| Compound | Symmetry | System | Method | Remark | Result |
|---|---|---|---|---|---|
| C₂H₆ adsorbate on the clean (0001) surface of ruthenium | - | molecularly adsorbed at 0.99 per nm² | rev-vdW-DF2 | the same calculation in r2SCAN+rVV10 missed its lab check | Ead (negative values indicate attraction to the surface) -0.27 eV |
| fluorinated monoclinic ZrO2(-111), with 18.0 F per nm² | - | top Zr atom (originally bonded to already come out onto the surface, 6.4 Å from its site, and has 6 F) carrying 2 NH3, in a rebuilt form of the surface, 1.33 nm² cell | r2SCAN+rVV10 | includes a rearrangement of the surface; the surface has many rebuilt forms, and lower ones may exist; the surface is metastable, as it has a lower form | Zr Bader charge 2.80 e; total Bader charge on the ligands 0.27 e; Zr atom outward displacement -0.25 Å; d_min(Zr–surface) 2.11 Å; number of surface bonds retained by the Zr atom 3 |
| Si(OH)₃–OSiH₃ + H₃O⁺(aq) (Si–O acid hydrolysis, SiO₂ cluster model) | - | 3 additional explicit H₂O, etchant at 1 mol L⁻¹, associative reaction path | ωB97M-V/C-PCM//B3LYP-D4 | this method missed its lab check; probably too high, as the hydronium must stay beside the bond | relative Gibbs energy of the pre-reactive complex (25 °C, separated reactants as zero) 25.4 kJ/mol; ΔG at 25 °C from the separated reactants to the first transition state (Si–O bond formation with hydrogen transfer) 82.2 kJ/mol; G_rel of the intermediate (adduct, 25 °C, separated reactants as reference) 80.1 kJ/mol; ΔG(separated reactants → TS2) for Si–O bond cleavage with transfer of hydrogen at 25 °C 84.5 kJ/mol; ΔGPC relative to isolated reactants (T = 25 °C) 49.9 kJ/mol |
| Mo₂CoB₂ | Immm, #71 | - | r2SCAN + spin-orbit coupling | not checked against measurements | ballistic conductance per unit area across the (001) plane 0.577 ×10¹⁵ S/m²; ballistic conductance per unit area across the (100) plane 0.709 ×10¹⁵ S/m²; ballistic conductance per unit area across the (010) plane 0.800 ×10¹⁵ S/m²; ballistic conductance per unit area across the (110) plane 0.733 ×10¹⁵ S/m²; ballistic conductance per unit area across the (101) plane 0.694 ×10¹⁵ S/m²; ballistic conductance per unit area across the (011) plane 0.746 ×10¹⁵ S/m² |
| hydroxylated MgO(111), with 13.1 bridging OH per nm² | - | band of the antisymmetric Mo-O stretch of O bonded to Mo (one mode per cell) at the reacting site after the step O-H* + MoO2Cl2 → O-MoO2Cl* + HCl, 0.9 nm² cell | rev-vdW-DF2 | such values missed their lab check in r2SCAN+rVV10; the product may have lower forms | harmonic vibrational frequency 921 cm⁻¹ |
| amorphous GaZnO_x (Ga/Zn = 1/1) | - | O atom (bonded to 2 Ga and 2 Zn; 2.77 Å from the defect) at an O vacancy holding one H (charge -1; as H on metal; the missing O was bonded to 2 Ga and 2 Zn; nearest metals Ga at 1.3 Å, Zn at 1.8 Å, Zn at 2.1 Å, Zn at 3.2 Å and Zn at 3.4 Å) | LAK on r2SCAN geometries | such values missed their lab check; a learned potential made the glass; metals trap two of the electrons, and in HSE06 such forms are almost never as stable as charge +1 | ¹⁷O quadrupolar coupling constant C_Q -3.04 MHz |
| decomposition of adsorbed MoF₆ to adsorbed MoF₅ and adsorbed F on silicon-terminated tetragonal MoSi₂(112) with 16.9 extra silicon atoms preadsorbed per square nanometer | - | surface cell area 1.24 nm² | r2SCAN+rVV10//rev-vdW-DF2 | the same calculation in rev-vdW-DF2 missed its lab check on clean surfaces' barriers; the layer has a lower arrangement that the search missed; the surface itself rearranges; counts from the reactant's rearranged layer; only an estimate, as no saddle converged; the clean surface's value is doubtful; further bonds break past the saddle | difference in gas-referenced transition-state energy between the covered and clean surfaces (covered − clean) -0.08 eV |
| the reaction CH3C(C)CH2* → CH3C(C)CH* + H* on Si-terminated TaSi2(10-12) | - | - | harmonic transition-state theory on r2SCAN+rVV10//rev-vdW-DF2 | the same calculation in rev-vdW-DF2 missed its lab check on barriers; the surface itself rearranges | log10(kf/s⁻¹) at 200 °C 6.5; log10(kf/s⁻¹) at 300 °C 7.6; log10(kf/s⁻¹) at 400 °C 8.4 |
| β-phase Si₃N₄(0001) with mixed surface termination, 6.0 NH₂ plus 6.0 NH per nm² | - | etch step (*N)2(*NH)Si(NH2) + HF(g) → (*N)2(*NH)SiF + NH3(g) (HF replacing NH2, with a neighbouring group of the surface as the proton's relay), 1.50 nm² surface cell | ωB97M-V//r2SCAN+rVV10 | not checked against measurements | adsorption energy E_ads prior to reaction, with negative values for exothermic adsorption -0.68 eV; ΔE_rxn (separated reactants → separated products) -0.97 eV; ΔE from separated reactants to adsorbed products, prior to desorption -1.36 eV; desorption energy (E_des) of the gas-phase product 0.39 eV |
| gaseous Sn(Me-amd) | - | name: (N,N'-dimethylacetamidinato)tin | ωB97M-V//ωB97X-D3(BJ) | not checked against measurements | adiabatic ionization energy 5.61 eV |
| wurtzite AlN carrying Be on the cation sublattice at 4.17% site occupancy and O on the anion sublattice at 4.17% site occupancy | - | fully relaxed Al₄₆Be₂N₄₆O₂ supercell, one special quasi-random structure | r2SCAN+rVV10 | - | c-axis longitudinal speed of sound under open-circuit conditions 11.20 km/s |
| gas-phase ion-pair formation e⁻ + SnCl(NMe2) → SnCl⁺ + NMe2⁻ + e⁻ | - | - | r2SCAN-D4//ωB97X-D3(BJ) | not checked against measurements | thermochemical threshold at 0 K 9.47 eV |
| bare Mo(110) | - | reaction Hf(NMe2)4 → Hf(NMe2)3* + NMe2* (Hf(NMe2)4 = tetrakis(dimethylamido)hafnium) at a full inhibitor layer of butylphosphonic acid (bound by BuPO3H2 → PC4H10O3* + ½ H2; 5.9 per nm²), 1.54 nm² cell, gas at 10 Pa | transition-state theory on rev-vdW-DF2//r2SCAN+rVV10 | not checked against measurements; a structure isn't fully relaxed; a surface atom is drawn up, over an unknown barrier; an inhibitor lifts off the surface, over an unknown barrier; from a constrained structure, not a true saddle; includes a rearrangement of the surface; its electronic state is in doubt; the inhibitors move aside, over an unknown barrier; the top may be a constrained point on the way into the layer; with estimated vibrations | log10(k/s⁻¹) from the adsorbed state at 250 °C -50.9 |
| isolated Ru⁰–Pb⁰ atom pair | - | lowest electronic state found, positive when Pb carries the partial positive charge | scalar-relativistic r2SCAN | - | dipole moment function μ(R) at R = 0.4 Å -3.14 D; dipole moment function μ(R) at R = 0.45 Å -2.70 D; dipole moment function μ(R) at R = 0.5 Å -6.18 D; dipole moment function μ(R) at R = 0.6 Å 2.96 D; dipole moment function μ(R) at R = 0.7 Å 2.40 D; dipole moment function μ(R) at R = 0.8 Å 2.27 D |
| ZnF₂(110) | - | ligand transfer F* + SiCl4 → Cl* + SiFCl3, which hands Cl to a top Zn atom (originally bonded to 5 F), 1.65 nm² surface cell | transition-state theory on RPBE//r2SCAN+rVV10 | r2SCAN+rVV10 missed its lab check on barriers | log10 of the rate per vacant site in s⁻¹ for barrier crossing from the gas phase, 1 Torr and 150 °C -12.3; log10 of the rate per vacant site in s⁻¹ for barrier crossing from the gas phase, 1 Torr and 250 °C -9.8; log10 of the rate per vacant site in s⁻¹ for barrier crossing from the gas phase, 1 Torr and 350 °C -8.0 |
| low-density amorphous SiO₂ | - | reaction Si-O + H2O → Si-OH + H-O of one molecule with one Si-O bond, scission of a representative 1.63 Å bond, with 4 O around the attacked silicon and 2 Si subtending 127° at the leaving oxygen | PBE0-D3(BJ) on r2SCAN+rVV10 geometries | not checked against measurements; the glass is a bond-switching model | energy of the pre-reaction complex relative to the gas-phase molecule and the bare glass -0.44 eV |
| nitrogen incorporated in place of oxygen in an amorphous In-Ga-O network (In-to-Ga ratio of 3 to 1) | - | O site, d(O–Ga) = 1.84, 1.98 Å and d(O–In) = 2.24, 2.43 Å in the pristine structure | DD-PBE0 | a learned potential made the glass; not checked against measurements, and a related check on crystals missed; one site in one model | trap depth Ec − Et (+1/−1) 0.60 eV; trap level Et − Ev (+1/−1) 2.42 eV |
| Langmuir–Hinshelwood step cyclo[C(CHCH)CHCHCHCH](a) + O(a) → cyclo[C(CHC)CHCHCHCH](a) + OH(a) over Co(0001) | - | - | r2SCAN+rVV10//rev-vdW-DF2 | the same calculation in rev-vdW-DF2 missed its lab check; its magnetic state may differ from rev-vdW-DF2's; close to its periodic image, so may depend on the cell's size | barrier height from the separately adsorbed reactants 1.22 eV |
| the gas-phase dissociation SbCl2(NHMe)⁺ → SbCl2 + NHMe⁺ (rearranged) | - | - | ωB97M-V//ωB97X-D3(BJ) | not checked against measurements; the ion is at best metastable | reaction energy for dissociation at 0 K -0.10 eV |
| NiSi | Pnma, #62 | randomly distributed Ni vacancies, mean over directions with stationary atoms, defect-to-lattice-site ratio 12.0:100, or 24% of the nickel positions | LDA + Kubo-Greenwood on PBEsol geometries | not checked against measurements; a cell changed shape, which a film might not allow | residual electrical resistivity 93.6 μΩ cm; ρ_res/c (c = defect concentration) 7.8 μΩ cm per % of sites |
| Si(110), with one H on each top Si atom | - | reaction Si-H* + Si2H6 → Si-SiH2(SiH3)* + H2, 1.25 nm² cell | rev-vdW-DF2//r2SCAN+rVV10 | not checked against measurements | reaction energy to the adsorbed products, relative to the separated reactants -0.27 eV; ΔE_rxn (separated reactants → separated products) -0.22 eV; product desorption energy 0.05 eV |
| aluminum vacancy at the aluminum-terminated (101) face of Al₃Ta in the D022 structure | - | non-reconstructed surface, lowest-γ termination | DFT-r2SCAN | not checked against measurements; this ideal face wouldn't be stable in equilibrium | Vineyard prefactor for hopping across [010] 2.7 THz; imaginary frequency of the transition state across [010] (absolute value) 2.6 THz |
| pristine iridium (111) substrate | - | Xe atom (bonded to Ir of the surface) of reacted XeF2 (split into Xe (on Ir) and 2 × F (on Ir)), adsorbed at an areal density of 0.98/nm² | PBEsol ΔSCF on r2SCAN+rVV10 geometries | not checked against measurements; other products may be lower | ΔBE(Xe 3d5/2) vs. Xe bonded to 2 F in gas-phase XeF₂, after adding the work function Φ of the adsorbate-free surface -4.80 eV |
| reaction Rh(Me-amd)* → Rh(CH3NC(CH3)NCH2)* + H* on Rh(111) | - | Me-amd: N,N'-dimethylacetamidinate | rev-vdW-DF2 | this method missed its lab check | forward activation barrier from the adsorbed reactant 0.51 eV |